| crystal | case | functional | remark | segregation energy from its most stable site in bulk Ir (negative if bound) (most stable site) [eV] |
|---|---|---|---|---|
| Sc at the Σ11 (113) symmetric tilt boundary about [11̄0] in fcc Ir | boundary loaded with 1.17 solute atoms per nm² | r²SCAN | this method missed its lab check | -0.28 |